Simulation summary

With v2-sregTM, we obtain for a 2D sheet of Mn2 S6 Ta1 in C2/m (1L) a work function φ of 5.43 eV.
Calculations on substitutional Cl on the Se site (site 1 of 6) in Cd2 Mg1 Se3 in P1 (1 out of 12) with PBEsol yield a substitutional energy of 0.48 eV.